Calculated properties

1. WMoS4 in Pmma: r2SCAN+D3(BJ) lattice parameter a 12.36 Å, cell length b 3.170 Å, lattice parameter c 5.492 Å
2. ordered Hf$_{0.25}$Zr$_{0.25}$Ti$_{0.5}$O$_{2}$ in Pmm2, orthorhombic, In dopant on a Ti site (site 1 of 2), 1 in 4: DFT (PBE) lattice parameter a 3.946 Å, cell length b 3.972 Å, lattice parameter c 10.41 Å, average of the 6 shortest interatomic distances from the doping site 2.173 Å, volume change per atom 4.112 %
3. eta-Fe$_{5}$Si$_{3}$, Mn dopant on a Fe site (8-fold site), 1 in 20: DFT (PBEsol) lattice parameter a 6.624 Å, lattice parameter c 4.629 Å, average of the 8 shortest interatomic distances from the doping site 2.344 Å, volume change per atom 0.315 %
4. Zr3S2Se4 in R3: PBE+D3(BJ) lattice parameter a 6.413 Å, lattice parameter c 17.87 Å
5. HfSn$_{3}$C$_{4}$ in P$\bar{4}$3m, cubic: DFT (PBE) lattice parameter a 5.081 Å
6. ordered Zr$_{0.5}$Ti$_{0.5}$Si, slab model of the (100) surface, about 10 Å thick (on the ordered crystal's own axes): DFT (PBEsol) lattice parameter a 3.695 Å, cell length b 6.734 Å, mean NN distance 2.547 Å, height difference Δz between the highest and lowest atoms 8.758 Å
7. ScAlGa$_{6}$O$_{12}$ in P1, triclinic: DFT (PBE) lattice parameter a 6.210 Å, cell length b 6.387 Å, lattice parameter c 6.705 Å
8. NaSrIn$_{3}$P$_{4}$ in P$\bar{4}$3m, cubic, Pb dopant on a Na site, 1 in 4: r2SCAN meta-GGA lattice parameter a 6.370 Å, average of the 4 shortest interatomic distances from the doping site 2.655 Å, volume change per atom 3.669 %
9. ordered In$_{0.5}$Ga$_{0.5}$S$_{0.25}$Se$_{0.75}$ in P3m1, trigonal, Hg dopant on a Ga site (next to 1 Ga and 3 Se), 1 in 8: PBE+D3(BJ) lattice parameter a 3.883 Å, lattice parameter c 16.12 Å, average of the 4 shortest interatomic distances from the doping site 2.635 Å, volume change per atom 0.209 %
10. Cs2MnTe2 in C2/c: r2SCAN meta-GGA lattice parameter a 10.75 Å, cell length b 15.41 Å, lattice parameter c 7.162 Å
11. H$_{4}$FeMnO$_{4}$ in P2/m, monoclinic, Al dopant on a Mn site, 1 in 4: rVV10 (remark: not the ground state) lattice parameter a 4.610 Å, cell length b 3.271 Å, lattice parameter c 5.698 Å, average of the 6 shortest interatomic distances from the doping site 1.938 Å, volume change per atom -2.032 %
12. Nb$_{3}$V in Pmma, orthorhombic: DFT (PBEsol) lattice parameter a 3.202 Å, cell length b 4.528 Å, lattice parameter c 9.058 Å, volumetric mass density 8.335 g/cm³, mean NN distance 2.698 Å, min. internuclear distance 2.550 Å
13. Ti$_{2}$InC MAX phase, Ag dopant on an In site, 25% Ag: r2SCAN meta-GGA lattice parameter a 3.114 Å, lattice parameter c 14.12 Å, average of the 12 shortest interatomic distances from the doping site 3.033 Å, volume change per atom -1.497 %
14. Sn5Si in P-3m1, In substituting for Sn (site 4 of 5), 1 in 30: DFT (PBEsol) lattice parameter a 4.505 Å, lattice parameter c 21.93 Å, average of the 4 shortest interatomic distances from the doping site 2.712 Å, volume change per atom -0.140 %
15. MgNiO$_{2}$ in R$\bar{3}$m, rhombohedral: DFT (PBE) lattice parameter a 3.012 Å, lattice parameter c 14.42 Å, volumetric mass density 5.057 g/cm³, mean NN distance 2.110 Å, min. internuclear distance 2.107 Å
16. BiSbSe$_{2}$Te, P dopant on a Te site in a sheet, 1 in 7: r2SCAN meta-GGA lattice parameter a 4.166 Å, height difference Δz between the highest and lowest atoms 7.359 Å, average of the 6 shortest interatomic distances from the doping site 3.084 Å, relative change in area per atom -1.039 %